With r²SCAN, we obtain for La2MgGe3 (space group Pnma, No. 62) a distance between nearest germanium atoms of 2.52 angstrom, a Mg–Ge nearest-neighbor distance of 2.69 angstrom and a La–Ge nearest-neighbor distance of 3.09 angstrom.